1. pristine Ru(0001), reaction [C3H9OSi]* + Hf(NMe2)4 → NMe2* + [C3H9OSi]Hf(NMe2)3* (Hf(NMe2)4 = tetrakis(dimethylamido)hafnium) at a full inhibitor layer of methoxytrimethylsilane (bound by SiMe3(OMe) → SiC4H11O* + ½ H2; 2.5 per nm²), less one molecule per cell,, surface cell area 1.57 nm²: r²SCAN+rVV10 (remark: not checked against measurements) reaction energy (from the separated reactants to the adsorbed products) -0.73 eV
2. loss of one H atom from adsorbed CH3C(CH2)N to the Mo(110) surface, leaving CH3C(CH)N* and H*: r²SCAN+rVV10//rev-vdW-DF2 (remark: not checked against measurements) reaction energy (each species adsorbed separately) -0.47 eV
3. Si(100)-(2×1), with one OH and one H on each dimer, and every OH on the same side of the row, reaction O-H* + O-Hf(NEtMe)3* → (O)2Hf(NEtMe)2* + HNEtMe (later ligand exchange; following O-H* + Hf(NEtMe)4 → O-Hf(NEtMe)3* + HNEtMe; the grafted Hf is bonded to one O of the surface), 1.18 nm² cell: HSE06-D3(BJ)//r²SCAN+rVV10 (remark: not checked against measurements) reaction energy (to the separated products, at the best site found) -0.15 eV
4. the reaction cyclo[CH(SiCl3)CHCHCHCH]* → (Cp)* + SiCl3* on Si-terminated C49-TiSi2(021) (axes a < c < b): RPBE//rev-vdW-DF2 (remark: not checked against measurements) reaction energy (each species adsorbed separately) -0.10 eV
5. reaction Zn(iPr-amd)* → Zn* + iPr-amd* on Cu(111), iPr-amd: N,N'-diisopropylacetamidinate: rev-vdW-DF2 (remark: this method puts whole depositions too far uphill) reaction energy (each species adsorbed separately) 0.37 eV
6. surface reaction CH3CH2CHC_ads → CH3CHCHC_ads + H_ads on CoSi(100), Co/Si termination: optB88-vdW//rev-vdW-DF2 (remark: not checked against measurements) reaction energy (each species adsorbed separately) 0.14 eV
7. amorphous SiO2 with 4.1 OH per nm², reaction O-H* + MoO2Cl2 → O-MoO2Cl* + HCl at a full inhibitor layer of butanoic acid (bound by nPrCOOH + OH* → C4H7O2* + H2O; 3.4 per nm²), 1.45 nm² cell: optB88-vdW//r²SCAN+rVV10 (remark: not checked against measurements; one patch of a glass that a learned potential made; the separated products may be too high; the slab has a lower form) reaction energy (from the separated reactants to the separated products) 0.62 eV
8. RhCl(PF3)* → Rh(PF3)* + Cl* step on the Si-terminated RhSi(011) slab (MnP prototype, axes b < a < c): r²SCAN+rVV10//rev-vdW-DF2 (remark: this method puts whole depositions too far uphill) reaction energy (each species adsorbed separately) -0.12 eV
9. a-Si3N4 with an areal density of 4.3 per nm² for NH2 and 4.3 per nm² for NH, reaction Mo(MeCp)(CO)2(NO) → Mo(MeCp)(CO)(NO)* + CO (Mo(MeCp)(CO)2(NO) = dicarbonyl(methylcyclopentadienyl)(nitrosyl)molybdenum) at a full inhibitor layer of acetic acid (bound by AcOH + NH2* → C2H3O2* + NH3; 4.3 per nm²), surface cell area 1.16 nm²: HSE06-D3(BJ)//r²SCAN+rVV10 (remark: not checked against measurements; its edge-sharing tetrahedra may be unusually reactive; one patch of a glass that a learned potential made; the slab has a lower form) reaction energy (from the separated reactants to the adsorbed products) 1.09 eV, reaction energy (from the separated reactants to the separated products) 1.30 eV
10. reaction Si2H6* → SiH3SiH2* + H* on Si-terminated CoSi2(111) precovered with 5.4 SiCl per nm², supercell area of 1.12 nm²: rev-vdW-DF2 (remark: not checked against measurements) reaction energy (each species adsorbed separately) -0.65 eV
11. amorphous Ta2O5 with 4.7 OH per nm², carrying the product of O-H* + Ru(dmbd)(CO)3 → O-Ru(CO)3(dmbd·H)*, reaction Ru(CO)3(dmbd·H)* + H2 → RuH(CO)3(dmbd·H)* + H* (with that H on an atom that held the fragment), surface cell area 1.27 nm²: optB88-vdW//r²SCAN+rVV10 (remark: not checked against measurements; a product has no bond to the surface, and might desorb; one patch of a glass that a learned potential made; other bonds change too; the precursor's own reaction is doubtful; the slab has a lower form) reaction energy (from the separated reactants to the adsorbed products) -0.06 eV
12. otherwise clean Si0.75Ge0.25(001)-2×1, strained to the lattice of Si (−1.0%), reaction Cl* + H* → HCl(g) (recombinative desorption) at the two atoms of one dimer (Si-Cl and Ge-H), 2.36 nm² cell: r²SCAN+rVV10 (remark: not checked against measurements; one random arrangement of the alloy) reaction energy (to the separated products) 2.44 eV, reaction energy (to the adsorbed products, before desorption) 2.10 eV, desorption energy of the gaseous product 0.34 eV